DFT results

r²SCAN predicts that CeCrCoB6 (Imm2) has a crystal density of 6.43 g/cm³, a cohesive energy of 6.01 eV per atom and a N(EF) of 0.467 per eV per atom. r²SCAN+U predicts that triclinic PdRu₂O₄ (#2) has a maximum on-site magnetic moment of 0.66 μ_B and a volume magnetization μ0M of 0.00 T. r²SCAN+U+rVV10 gives orthorhombic CuCoO(AsO₄) (#58) a V/N of 12.9 Å³ per atom. r²SCAN+rVV10 predicts that hexagonal NiGaTe₂ (#187) has a V/N of 24.5 Å³ per atom. r²SCAN gives cubic MgMn₂Zn (110) (#225) an E_surf of 1.27 J/m2. r²SCAN predicts that Cr6B (Cmcm) has a maximum on-site magnetic moment of 2.46 μ_B, a volume magnetization μ0M of 0.00 T and an abs(P(EF)) of 0.00 %. r²SCAN predicts that cubic Sr₄TaV₃O₁₂ (#229) (remark: the magnetic order is undecided) has a maximum on-site magnetic moment of 1.14 μ_B and a volume magnetization μ0M of 0.00 T. r²SCAN predicts that Hf2TiN4 (P21/c) has a V/N of 11.1 Å³ per atom.